monoclinic Mg2MoO4(SeO3) [P21] | HSE06 | calculated least direct gap 5.36 eV | calculated band gap with spin-orbit coupling 5.33 eV
Na3Er2BiTe6 [C2/m] | r2SCAN+rVV10 | hole mass (at 7° from a) 0.87 m_e | hole mass (along b) 1.1 m_e | hole mass (at 7° from the normal to the ab plane) 2.8 m_e